{"compound": "(101)-oriented alpha-cristobalite SiO2 with 4.9 Q3 Si-OH surface sites per nm²", "system": "band of the Si-O stretch of OH bonded to Si (mixed with the bend of OH bonded to Si; motion of the slab's own bonds; 3 modes per cell) at the reacting site before the step O-H* + Mo(NtBu)2(NMe2)2 → O-Mo(NtBu)2(NMe2)* + HNMe2, in-plane cell area of 1.6 nm²", "method": "rev-vdW-DF2", "remark": "not checked against measurements", "per-cell infrared absorption intensity for light polarized normal to the surface [km/mol]": 210}
{"compound": "a-InGaZnO (In:Ga:Zn = 4:2:3)", "system": "O atom (bonded to 1 In, 2 Ga and 1 Zn; 3.28 Å from the defect) at interstitial H (charge -1; as a hydroxyl; nearest metals Zn at 2.4 Å, Ga at 2.5 Å, Zn at 3.0 Å, In at 3.2 Å and Ga at 3.3 Å)", "method": "r²SCAN", "remark": "not checked against measurements; a learned potential made the glass; it may ionize in a larger cell; metals trap two of the electrons, and in HSE06 such forms are almost never as stable as charge +1; includes a lasting rearrangement of the glass; without the cell's charged background, about 0.2 eV higher per unit of positive charge; with the core hole its sign may differ", "O 1s binding energy shift in the initial-state approximation, relative to the O mean in the pristine film [eV]": 0.37, "initial-state O 1s core-level binding energy shift relative to the same atom in the defect-free structure [eV]": -0.04}
{"compound": "amorphous InGaZnO4 of low density (5.53 g/cm³)", "system": "Zn atom (bonded to 4 O at 1.94 to 2.14 Å), defect-free, quenched sample 5", "method": "LAK on r2SCAN geometries", "remark": "such values missed their lab check; a learned potential made the glass", "⁶⁷Zn NQCC (C_Q) [MHz]": -19.5}
{"compound": "reaction IrCp(CO)2* → Ir(CO)2* + (Cp)* on Ir(211)", "method": "r2SCAN+rVV10//rev-vdW-DF2", "remark": "this method puts whole depositions too far uphill; a pose with a barely broken bond is lower", "ΔE_rxn (species adsorbed separately) [eV]": -0.86}